DFT results

Ni1 Ru3 Ti4 (No. 47)
functional: r²SCAN
log moment slope with log volume: 1.25
hydrostatic bulk modulus: 210 GPa

K2Se5S4 (P1)
functional: r²SCAN+rVV10
distance to the next valence band: 0.39 eV